DFT results

When an SnS-type monolayer of SnGeSSe (Ge and Se above, Sn and S below) (uniform polarization reversal at fixed lattice, s is the path length over all atoms) is calculated with r2SCAN+rVV10 (remark: not checked against measurements), the ΔE(s = 0 → 1.4 Å) is 176.5 meV per 4-atom cell, the ΔE(s = 0 → 1.57 Å) is 48.1 meV per 4-atom cell and the ΔE(s = 0 → 1.74 Å) is 0.1 meV per 4-atom cell.